First-principles data

When the (100) CaAu2Si2 surface (I4/mmm) (10.8 Å thick film) is calculated with PBEsol+D3(BJ), the electron work function is 4.3 eV.

When the (100) Au3SbBi2 surface (Cmcm) (20.4 Å thick film) is calculated with PBEsol, the electron work function is 4.3 eV.

When the (100) surface of ZrCu2Si2 (I4/mmm) (11.2 Å film) is calculated with r2SCAN+SOC, the electron work function is 4.7 eV.

When the (110) TaNi2Al3 surface (P4/mmm) (8.1 Å thick film) is calculated with vdW-DF3-opt2, the electron work function is 4.7 eV.

When the (10-10) Cu4Zn3Al2 surface (P-3m1) (14.3 Å thick film) is calculated with SOGGA (remark: doubtful: the cells may differ in a second way, such as a distortion that only some of them made, so their differences needn't come from the stated change), the electron work function is 4.3 eV.

When the (001) surface of α-Cu3V2O8 (P-1) (18.2 Å film) is calculated with PBEsol (remark: doubtful), the electron work function is 6.5 eV.

We ran LDA on the (110) surface of LiTaCoAl (F-43m) (12.5 Å film) and found that its electron work function is 3.6 eV.

When the (110) Ir3PtAl4 surface (P4/mmm) (6.2 Å thick film) is calculated with r2SCAN+SOC, the electron work function is 5.0 eV.

We ran LDA on the (110) Ti3SiO surface (Cmcm) (11.9 Å thick film) and found that its electron work function is 3.4 eV.

We ran WC on the (001) PoSe3 surface (Im-3m) (11.7 Å thick film) and found that its electron work function is 5.1 eV.

We ran r2SCAN+SOC on the (10-10) surface of ZrRhGa (P-62m) (18.7 Å film) and found that its electron work function is 4.0 eV.

We ran r2SCAN on the (010) surface of SrAgCrTe3 (P21/m) (4.2 Å film) and found that its electron work function is 4.8 eV.

When the (001) Ti3Ta2C4 surface (C2/m) (13.0 Å thick film) is calculated with PBEsol, the electron work function is 3.8 eV.

When the (100) surface of SrIrBN (P4/nmm) (9.4 Å film) is calculated with rMS-RPBEl, the electron work function is 3.5 eV.

We ran HSE12 on the (10-11) AlB2-type YB2 surface (20.5 Å thick film) and found that its electron work function is 3.2 eV.

We ran LDA on the (110) MgSc2Ni surface (P4/mmm) (9.0 Å thick film) and found that its electron work function is 3.6 eV.

When the (110) Ba2Zn surface (I4/mmm) (14.3 Å thick film) is calculated with PBEsol, the electron work function is 2.6 eV.

We ran PBEsol on the (110) Rh3Ni surface (Pmmm) (4.3 Å thick film) and found that its electron work function is 5.3 eV.

We ran PBEsol on the (10-10) Zr6CuAs2 surface (P-62m) (12.8 Å thick film) and found that its electron work function is 3.7 eV.

We ran PBEsol on the (100) CeCu2Si2 surface (I4/mmm) (8.1 Å thick film) and found that its electron work function is 4.0 eV.

When the (101) CaAuBi2 surface (P4/nmm) (12.6 Å thick film) is calculated with LDA, the electron work function is 4.2 eV.

We ran PBEsol on the (001) FeSi-type PdGa surface (14.6 Å thick film) and found that its electron work function is 4.5 eV.

We ran HISS on the (100) FeCo2Pt surface (I-4m2) (3.6 Å thick film) (remark: doubtful: the run may have ended in a false, metastable or unconverged electronic or spin state) and found that its electron work function is 4.4 eV.

We ran PBEsol on the (001) NiCu2Sn4 surface (C2/m) (5.1 Å thick film) (remark: doubtful) and found that its electron work function is 4.4 eV.